Calculated properties

## Hf2TaS4Se2 in P-3m1, Bi substituting for S (site 2 of 2), 1 in 16
r2SCAN+D3(BJ) results
a-axis length: 3.581 Å
c-axis length: 18.32 Å
average of the 3 shortest interatomic distances from the doping site: 2.991 Å
relative change in volume per atom: 1.743 %

## Y-Cu-Sn compound Y4CuSn8 in Pmm2
r2SCAN+rVV10+SOC results
remark: doubtful
DOS near E_F (about ±0.4 eV): 0.344 states/eV per atom

## lanthanum yttrium gold silicide (LaYAuSi3) in Fmmm, substitutional Cd on the Au site (CdAu), sublattice concentration 1/4
HSE results
substitution energy: 1.79 eV

## Ca-Y-Pt compound CaY4Pt5, film with its surfaces parallel to the (101) planes, around 10 Å thick, {510} surface in the parent cubic setting
BLYP results
vacuum work function: 2.81 eV

## yttrium scandium arsenide (YScAs) in P4/nmm, (100) surface, 12.2-Å-thick slab
HSE results
DOS near E_F (about ±0.2 eV): 0.765 states/eV per atom

## tantalum aluminum silicide (Ta5AlSi2) in I4/mcm, neutral vacancy on the Ta sublattice (VTa) (11-fold site), 32 atoms per supercell
GGA-PBEsol results
DOS near E_F (about ±0.4 eV): 0.424 states/eV per atom

## Ga7As3Sb4 in Cm
HISS results
theoretical maximum bandgap in the neighbourhood of the Fermi energy: 0.247 eV
theoretical highest occupied to lowest unoccupied eigenvalue gap: 0.247 eV

## platinum germanide (Pt2Ge) in P31m, substitutional Pb on the Pt site (PbPt) (11-fold site), sublattice concentration 1/18
GGA-PBEsol results
substitution energy: 1.39 eV

## Mn-Co-Ga compound MnCo4Ga3 in Pmmm, neutral vacancy on the Ga sublattice (VGa) (8-fold site), 32 atoms per supercell
PBEsol+DMFT results
maximum dynamically screened moment of a d shell in the paramagnetic state: 3.414 Bohr magnetons
maximum short-time (τ = 0) d-shell moment: 3.601 Bohr magnetons

## barium niobium oxide (Ba2Nb5O9) in P4/mmm, substitutional W on the Nb site (WNb) (5-fold site), sublattice concentration 1/10
LDA results
remark: doubtful
DOS near E_F (about ±0.4 eV): 0.218 states/eV per atom

## ordered Cs0.5Rb0.5NaSe in P4mm
HSE results
V/N: 32.7 A^3/atom

## AsSeCl, neutral vacancy on the Cl sublattice (VCl) in a sheet, 36 atoms per supercell
HSE results
remark: doubtful
CBM depth below vacuum: 4.31 eV

## TeAsCl in P3m1, sheet, 1 layer
LDA+SOC results
average electron effective mass: 0.15 m_e

## Rb2NaRhBr6 in P-3m1, (11-20) surface, 11.0 Å film
HSE results
IP: 6.84 eV

## ordered NbWS3.5Te0.5 in P3m1, neutral O interstitial (O_i), 36 atoms per supercell
SCAN+rVV10 results
DOS near E_F (about ±0.4 eV): 0.356 states/eV per atom

## cadmium mercury sulfide (Cd2HgS3) in Cmc2_1, (010) surface, 7.2-Å-thick slab
vdW-DF2 results
CBM depth below vacuum: 4.57 eV

## CaRhGa3 in I4mm
r²SCAN results
DOS near E_F (about ±0.2 eV): 0.479 states/eV per atom

## TaSiGe in P3_112
PET-OMat-S (machine-learned potential) results
bulk elastic modulus: 166 GPa

## tetragonal AgGaS2, substitutional P on the Ag site (PAg), sublattice concentration 1/10
HSE results
theoretical maximum bandgap in the neighbourhood of the Fermi energy: 1.522 eV
theoretical highest occupied to lowest unoccupied eigenvalue gap: 1.522 eV
measured: undoped AgGaS2 (chalcopyrite, I-42d): band gap = 2.73 eV (300 K)

## magnesium tungsten nitride (MgWN2) in P6_3/mmc
GGA-PBEsol results
V/N: 9.6 A^3/atom

## Cr-Co compound CrCo2 in Cmcm, (010) surface, 6.4-Å-thick slab
AM05 results
DOS near E_F (about ±0.2 eV): 1.364 states/eV per atom
spin polarization around the Fermi energy: -13.49 %
maximum local spin moment: 0.911 Bohr magnetons

## Ag-Al compound Ag5Al2 in I4/mmm, (110) surface, 10.8-Å-thick slab
LDA results
vacuum work function: 4.54 eV

## cubic Sc2SrO4 in Fd-3m, no. 227, substitutional Hg impurity at the Sc site, 1 out of 8
GGA-PBEsol results
net spin magnetisation per cell: 1 Bohr magnetons
maximum local spin moment: 0.213 Bohr magnetons

## ordered Cs2SnBr0.5Cl1.5I2 in C2/m
GGA-PBEsol results
hole effective mass m_h* harmonically averaged over directions: 0.206 m_e
energy of mixing ΔE_mix (reference states: Cs2SnCl2I2 and Cs2SnBr2I2, both in space group I4/mmm): 0.895 meV per atom